ordered Cs0.5RbK0.5AuBi (Pm)
functional: PBEsol
volume: 38 Å³ per atom

Ta2AuZn (P4/mmm)
functional: LDA
volume: 16 Å³ per atom

CoAuBi3 (P21/m)
functional: PET-OMat-S (machine-learned potential)
volume: 25 Å³ per atom

Ti2MoAlN2 (Imm2), P = 16 GPa
functional: PBEsol
volume: 11 Å³ per atom

Cr2CuRuNi2Ga2 (C222)
functional: PBEsol
remark: not the ground state
volume: 12 Å³ per atom

RbNaZnO2 (I4mm)
functional: PBEsol
volume: 19 Å³ per atom

Ge2Se (P21/m)
functional: LDA
volume: 24 Å³ per atom

ordered Mg0.125Zn0.875S0.625Se0.375 (P3m1)
functional: r²SCAN+rVV10
volume: 21 Å³ per atom

TaNi6Sn (P4/mmm)
functional: rVV10
volume: 13 Å³ per atom

Zr3Sc3Ru2Pd4 (I4/mmm)
functional: r²SCAN+SOC
volume: 18 Å³ per atom

HfTeH2 (R3m)
functional: HISS
volume: 14 Å³ per atom

Na2CdSTe (P3m1)
functional: r2SCAN
volume: 26 Å³ per atom